First-principles data

interstitial N atom at the asymmetric Σ75 interface joining (3 -4 0) and (2 -11 10) faces of fcc Cu grains, 52.2° misorientation (site at rank 64 of 90 in descending stability according to a machine-learned interatomic potential, solute atoms per area 1.04 nm⁻²) was studied in RPBE (remark: not checked against measurements), where its segregation energy from its most stable site in bulk Cu (negative if bound) equals -0.21 eV.